According to rev-vdW-DF2//r2SCAN+rVV10, adsorbed S atom on amorphous Al2O3 (7.2 OH/nm²) (coverage 0.90 per nm², reacted: SOH (with OH from the surface, on Al)) (remark: not checked against measurements; one small patch, and a learned potential made the glass; the surface is metastable, as it has a lower form; other products may be lower) has a reactive adsorption energy from the gas (negative if exothermic) of -1.71 eV. At the HSE06-D3//r2SCAN+rVV10 level, hexafluoroacetylacetone (enol) adsorbed on Si(100)-(2×1), with one OH and one H on each dimer, and every OH on the same side of the row (coverage 0.85 per nm², reacted: 1 of its O on 1 Si, 1 of its C on 1 Si, inserted into a surface bond, and in the adsorbate 1 O-H bond opened and 1 O-H bond formed, and in the surface 1 Si-Si bond opened) (remark: not checked against measurements; other products may be lower) shows a reactive adsorption energy from the gas (negative if exothermic) of -1.45 eV. According to rev-vdW-DF2//r2SCAN+rVV10, Si2Cl6 adsorbed on bare monoclinic ZrO2(-111) (coverage 0.75 per nm², reacted: split into Si2Cl4 (on O and Zr) and 2 × Cl (on Zr), 2 Si-Cl bonds opened) (remark: not checked against measurements; other products may be lower) has a reactive adsorption energy from the gas (negative if exothermic) of -3.62 eV. According to RPBE, Cl2 adsorbed on bare NiAl(110) (coverage 1.08 per nm², reacted: split into 2 × Cl (on Al and Ni), 1 Cl-Cl bond opened) (remark: the same calculation in r2SCAN+rVV10 missed its lab check) has a reactive adsorption energy from the gas (negative if exothermic) of -3.22 eV. At the r2SCAN+rVV10 level, SiCl2 adsorbed on the clean NiSi(010) surface, indexed in the Pnma setting with b shortest (coverage 0.89 per nm², reacted: split into SiCl (on Ni and Si) and Cl (on Si), 1 Si-Cl bond opened) (remark: not checked against measurements; the thin slab distorts; the surface is metastable, as it has a lower form; other products may be lower) shows a reactive adsorption energy from the gas (negative if exothermic) of -3.53 eV. At the rev-vdW-DF2 level, hexafluorobutadiene adsorbed on Ir(111), with a quarter layer of O in fcc hollows (2×2) (coverage 0.98 per nm², reacted: split into F (on Ir) and C4F5 (on Ir and O), 1 C-F bond opened) (remark: not checked against measurements; other products may be lower) shows a reactive adsorption energy from the gas (negative if exothermic) of -2.95 eV. At the ωB97M-V//r2SCAN+rVV10 level, Ta(NtBu)(NEt2)3 adsorbed on amorphous HfO2 with 6.7 OH per nm² (coverage 0.42 per nm², reacted: TaC16H40N4 (with H from the surface, on O)) (remark: not checked against measurements; one small patch, and a learned potential made the glass; other products may be lower) shows a reactive adsorption energy from the gas (negative if exothermic) of -2.07 eV. At the rev-vdW-DF2 level, SiH4 adsorbed on the W(110)(2×1)-O surface with O in threefold hollows at 1/2 ML (coverage 0.88 per nm², reacted: split into SiH3 (on W) and H (on W), 1 Si-H bond opened) (remark: not checked against measurements; other products may be lower) shows a reactive adsorption energy from the gas (negative if exothermic) of -1.32 eV. According to RPBE-D3//r2SCAN+rVV10, ClF3 on unpassivated amorphous InGaZnO4 (coverage 0.86 per nm², reacted: split into F2Cl (on In and O) and F (on Zn), 1 Cl-F bond opened) (remark: not checked against measurements; one small patch, and a learned potential made the glass; other products may be lower) has a reactive adsorption energy from the gas (negative if exothermic) of -2.21 eV. According to ωB97M-V//r2SCAN+rVV10, Ga(NMe2)3 adsorbed on hydroxylated wurtzite ZnO(10-10), with 3.0 terminal OH, 3.0 bridging OH and 3.0 H2O per nm² (coverage 0.75 per nm², reacted: GaC6H19N3 (with H from the surface, on O)) (remark: not checked against measurements; counts from the monomer, though the vapour can be largely dimers; other products may be lower) has a reactive adsorption energy from the gas (negative if exothermic) of -2.31 eV. According to ωB97M-V//r2SCAN+rVV10, acetone adsorbed on amorphous SiO2 with 2.1 OSiMe3 and 2.1 OH per nm² (coverage 0.69 per nm², reacted: C4H9O (with CH3 from the surface, on Si)) (remark: not checked against measurements; one small patch, and a learned potential made the glass; the surface is metastable, as it has a lower form; other products may be lower) has a reactive adsorption energy from the gas (negative if exothermic) of -1.71 eV. According to rev-vdW-DF2//r2SCAN+rVV10, hexafluorobutadiene adsorbed on bare β-Ga2O3(010) (coverage 0.73 per nm², reacted: split into F (on Ga) and C4F5 (on Ga and O), 1 C-F bond opened) (remark: not checked against measurements; the surface is metastable, as it has a lower form; other products may be lower) has a reactive adsorption energy from the gas (negative if exothermic) of -3.36 eV.